DFT results

SrRuSi in P4/nmm
functional: the RPA on formation and cohesion (on r2SCAN's orbitals)
cohesive energy by the RPA: 4.72 eV per atom
formation energy by the RPA: -0.53 eV per atom